First-principles data

At the GGA-PBE level, Cu substituting for Li (CuLi) in β-lithium aluminide (Fd-3m, no. 227) (1 in 16) shows an a-axis lattice constant of 6.340 Å, an average bond length at the dopant site (8 nearest neighbors) of 2.687 Å and a relative change in volume per atom of -0.663 %. At the GGA-PBEsol level, Br substituting for S (BrS) in beta-mercury sulfide (F-43m, no. 216) (1 in 16) shows an a-axis lattice constant of 5.936 Å, an average bond length at the dopant site (4 nearest neighbors) of 2.930 Å and a relative change in volume per atom of 2.428 %. According to GGA-PBE, trigonal zinc sulfide (ZnS) (P3m1, no. 156) has an a-axis lattice constant of 3.846 Å and a cell length c of 6.308 Å. At the GGA-PBE level, Sn substituting for Nb (SnNb) in rhombohedral Li2TaNbO6 (R-3, no. 148) (1 in 4) shows an a-axis lattice constant of 5.218 Å, a cell length c of 13.94 Å, an average bond length at the dopant site (6 nearest neighbors) of 2.073 Å and a relative change in volume per atom of 0.895 %. At the r2SCAN meta-GGA level, Ta2CN (P3m1) shows an a-axis lattice constant of 3.251 Å and a cell length c of 5.887 Å. At the r2SCAN meta-GGA level, orthorhombic InGaS2Te (Imm2, no. 44) shows an a-axis lattice constant of 7.186 Å, a unit cell dimension b of 7.603 Å, a cell length c of 10.63 Å, a density of 4.303 g cm⁻³, a mean nearest-neighbour (NN) spacing of 2.413 Å and a shortest interatomic distance of 2.285 Å. At the GGA-PBEsol level, P substituting for C (PC) (site 2 of 2) in 4H-silicon carbide (1 in 16) shows an a-axis lattice constant of 3.122 Å, a cell length c of 10.22 Å, an average bond length at the dopant site (4 nearest neighbors) of 2.170 Å and a relative change in volume per atom of 3.744 %. According to GGA-PBE, zinc blende gallium phosphide has an a-axis lattice constant of 5.503 Å, a density of 4.013 g cm⁻³, a mean nearest-neighbour (NN) spacing of 2.383 Å and a Ga–neighbour distance averaged over the 4 closest atoms of 2.383 Å. Measurements on it find a = 5.451 Å (zincblende, 298 K) and a density of 4130 kg/m³ (cubic -43m). According to GGA-PBEsol, In substituting for Sn (InSn) (site 2 of 2) in rhombohedral MgZnSn2O6 (R3, no. 146) (1 in 8) has an a-axis lattice constant of 5.298 Å, a cell length c of 14.08 Å, an average bond length at the dopant site (6 nearest neighbors) of 2.181 Å and a relative change in volume per atom of 0.080 %. At the GGA-PBE level, rhombohedral Cd2SSe (R-3m, no. 166) shows an a-axis lattice constant of 3.974 Å and a cell length c of 19.51 Å. According to r2SCAN meta-GGA, P substituting for C (PC) in rhombohedral TiTaCN (R3m, no. 160) (1 in 7) has an a-axis lattice constant of 3.130 Å, a cell length c of 15.31 Å, an average bond length at the dopant site (6 nearest neighbors) of 2.373 Å and a relative change in volume per atom of 3.675 %. According to PBE+D3(BJ), Cl substituting for S (ClS) in hexagonal Ga2SeS (P63mc, no. 186) (under -1.5% of biaxial strain in the (0001) plane, 12.5% Cl) has an a-axis lattice constant of 3.625 Å, a cell length c of 15.93 Å, an average bond length at the dopant site (3 nearest neighbors) of 2.587 Å and a relative change in volume per atom of 0.382 %. According to GGA-PBEsol, Ni substituting for Cu in Cu (Fm-3m) (1 in 27) has an a-axis lattice constant of 3.555 Å, an average bond length at the dopant site (12 nearest neighbors) of 2.505 Å and a relative change in volume per atom of -0.271 %. According to GGA-PBEsol, Bi substituting for Ti (BiTi) in orthorhombic Ti2CrN3 (Immm, no. 71) (10% Bi) has an a-axis lattice constant of 3.010 Å, a unit cell dimension b of 4.255 Å, a cell length c of 8.877 Å, an average bond length at the dopant site (6 nearest neighbors) of 2.284 Å and a relative change in volume per atom of 5.349 %. At the GGA-PBE level, Al substituting for Cd (AlCd) in orthorhombic cadmium stannate (Cd2SnO4) (Pbam, no. 55) (1 in 8) shows an a-axis lattice constant of 5.565 Å, a unit cell dimension b of 10.08 Å, a cell length c of 3.240 Å, an average bond length at the dopant site (6 nearest neighbors) of 2.066 Å and a relative change in volume per atom of -1.763 %. According to GGA-PBE, orthorhombic HfSn3O8 (Pmmm, no. 47) has an a-axis lattice constant of 3.232 Å, a unit cell dimension b of 6.840 Å and a cell length c of 6.868 Å. According to GGA-PBEsol, orthorhombic WMoSi4 (Cmme, no. 67) has an a-axis lattice constant of 4.523 Å, a unit cell dimension b of 7.820 Å and a cell length c of 9.050 Å. At the GGA-PBEsol level, O substituting for N (ON) (next to 1 Al and 3 Ga) in trigonal Ga2AlN2As (P3m1, no. 156) (25% O) shows an a-axis lattice constant of 3.292 Å, a cell length c of 9.760 Å, an average bond length at the dopant site (4 nearest neighbors) of 2.126 Å and a relative change in volume per atom of 8.009 %. At the GGA-PBEsol level, rhombohedral MgAl7 (R-3m, no. 166) shows an a-axis lattice constant of 2.894 Å and a cell length c of 55.82 Å. According to GGA-PBEsol, monoclinic Co2AgCu2 (C2/m, no. 12) has an a-axis lattice constant of 8.030 Å, a unit cell dimension b of 3.535 Å, a cell length c of 5.844 Å, a density of 9.617 g cm⁻³, a mean nearest-neighbour (NN) spacing of 2.502 Å and a cell angle beta (conventional cell) of 132.7 degrees. At the GGA-PBEsol level, P substituting for Si (PSi) (next to 4 Si) in monoclinic GeSi3 (P2/m, no. 10) (1 in 24) shows an a-axis lattice constant of 6.363 Å, a unit cell dimension b of 3.881 Å, a cell length c of 6.686 Å, an average bond length at the dopant site (4 nearest neighbors) of 2.344 Å and a relative change in volume per atom of -0.468 %. According to GGA-PBE, Sc substituting for Ti (ScTi) in MAX-phase Ti2CGe (1 in 16) has an a-axis lattice constant of 3.107 Å, a cell length c of 13.04 Å, an average bond length at the dopant site (3 nearest neighbors) of 2.234 Å and a relative change in volume per atom of 1.307 %. According to GGA-PBEsol, Zn substituting for In (ZnIn) (site 2 of 6) in trigonal In6N5P (P3m1, no. 156) (1 in 24) has an a-axis lattice constant of 3.591 Å, a cell length c of 17.93 Å, an average bond length at the dopant site (4 nearest neighbors) of 2.084 Å and a relative change in volume per atom of -1.045 %. At the GGA-PBE level, Fe substituting for Mn (FeMn) in rhombohedral MnZrO3 (R3c, no. 161) (1 in 8) shows an a-axis lattice constant of 5.396 Å, a cell length c of 14.54 Å, an average bond length at the dopant site (6 nearest neighbors) of 2.171 Å and a relative change in volume per atom of -0.433 %. At the GGA-PBE level, orthorhombic Cu3TaS2Te2 (Cmm2, no. 35) shows an a-axis lattice constant of 8.022 Å, a unit cell dimension b of 8.402 Å, a cell length c of 5.760 Å, a density of 5.910 g cm⁻³, a mean nearest-neighbour (NN) spacing of 2.417 Å and a Cu–neighbour distance averaged over the 6 closest atoms of 2.638 Å. According to GGA-PBEsol, cubic GaAlAs2 (F-43m, no. 216) has an a-axis lattice constant of 11.34 Å. According to r2SCAN meta-GGA, Zn substituting for Ga (ZnGa) (3-fold site) in trigonal Ga3Al3N3As2P (P31m, no. 157) (1 in 9) has an a-axis lattice constant of 6.132 Å, a cell length c of 5.935 Å, an average bond length at the dopant site (3 nearest neighbors) of 2.250 Å and a relative change in volume per atom of -0.533 %. According to r2SCAN meta-GGA, trigonal MgCdHgTe3 (P3m1, no. 156) has an a-axis lattice constant of 4.628 Å and a cell length c of 11.27 Å. At the GGA-PBE level, tetragonal LaScNb2O8 (I-4, no. 82) shows an a-axis lattice constant of 5.246 Å, a cell length c of 11.15 Å, a density of 5.387 g cm⁻³, a mean nearest-neighbour (NN) spacing of 1.962 Å and a Nb–neighbour distance averaged over the 4 closest atoms of 1.882 Å. At the GGA-PBEsol level, MnTe (Cmcm) shows an a-axis lattice constant of 3.924 Å, a unit cell dimension b of 7.351 Å and a cell length c of 5.881 Å. According to r2SCAN meta-GGA, As substituting for C (AsC) in trigonal Na2PdC2 (P-3m1, no. 164) (1 in 12) has an a-axis lattice constant of 4.487 Å, a cell length c of 5.391 Å, an average distance from the dopant site to its nearest neighbor of 1.699 Å and a relative change in volume per atom of 5.168 %. At the r2SCAN meta-GGA level, TiSiC2 (P3m1) shows an a-axis lattice constant of 3.194 Å and a cell length c of 15.90 Å.